Simulation summary

At the HSE06 ΔSCF on r²SCAN+rVV10 geometries level, a surface O atom (bonded to H and Si, and to Hf of the adsorbate; 0.3 Å below the adsorbate-free surface's top heavy atom; one of 2 alike) beside intact adsorbed Hf(OMe)4 on α-cristobalite SiO2(101) with 4.9 single silanols per nm² (coverage 0.61 per nm²) (remark: its lab check passed, but had no case like this) shows an O 1s binding energy (referenced to the vacuum level of the adsorbate-free surface, calibrated to one measured line) of 539.20 eV and an O 1s relative binding energy (substrate line set to zero) of 1.25 eV.
At the PBEsol ΔSCF on r²SCAN+rVV10 geometries level, a surface O atom (bonded to H and 2 Al; donating an H bond to O; 2.5 Å below the adsorbate-free surface's top heavy atom) beside intact adsorbed InMe3 on a-Al2O3 with OH coverage of 7.2 nm⁻² (coverage 0.90 per nm²) (remark: its lab check passed, but had no case like this; one small patch, and a learned potential made the glass; the surface is metastable, as it has a lower form; at best metastable, as a reacted form is lower; a bond of the surface opens) shows an O 1s binding energy (referenced to the vacuum level of the adsorbate-free surface, calibrated to one measured line) of 537.68 eV and an O 1s relative binding energy (substrate line set to zero) of 1.63 eV.
According to HSE06 ΔSCF on r²SCAN+rVV10 geometries, a surface O atom (bonded to 2 Hf, and to Al of the adsorbate; 0.1 Å above the adsorbate-free surface's top heavy atom; O-Hf 2.02 to 2.22 Å, O-adsorbate Al 1.81 Å) beside reacted AlMe3 (split into C2H6Al (on Hf and O) and CH3 (on Hf)) on clean monoclinic HfO2(001) surface (coverage 0.95 per nm²) (remark: its lab check passed, but had no case like this; the surface is metastable, as it has a lower form; other products may be lower) has an O 1s binding energy (referenced to the vacuum level of the adsorbate-free surface, calibrated to one measured line) of 535.99 eV and an O 1s relative binding energy (substrate line set to zero) of -0.05 eV.
At the r²SCAN ΔSCF on r²SCAN+rVV10 geometries level, an O atom (bonded to C and Hf, and to Mo of the surface; one of 3 alike) of intact adsorbed Hf(OMe)4 on bare Mo(110) surface (coverage 0.89 per nm²) (remark: its lab check passed, but had no case like this) shows an O 1s core-level binding energy (CLBE, Fermi-level reference, aligned to one measured peak) of 531.57 eV.